Crystal, Space group, Case, Theory, Remark, Result
Pt, "Fm-3m, No. 225", "I_i migration, via a kick-out step in which I replaces a lattice Pt atom", RPBE on rescaled r²SCAN geometries, "not checked against measurements; run without spin, though r2SCAN would give the crystal moments; the small cell strains the interstitial, raising its energy; the small cell strains the saddle, raising its energy", migration energy for three-dimensional diffusion excluding zero-point energy 0.51 eV; Em for 3D diffusion (incl. r2SCAN ZPE) 0.50 eV
a single Mn adatom at a close-packed step of Ni(100), -, -, transition-state theory on r²SCAN+rVV10 with RPBE's prefactor, this method missed its lab check on barriers, "hopping rate per path along the step edge, at its foot, at 25 °C 2.1e+06 s⁻¹; hopping rate per path along the step edge, at its foot, at 100 °C 3.7e+07 s⁻¹; hopping rate per path along the step edge, at its foot, at 250 °C 9.6e+08 s⁻¹; hopping rate per path along the step edge, at its foot, at 400 °C 5.8e+09 s⁻¹"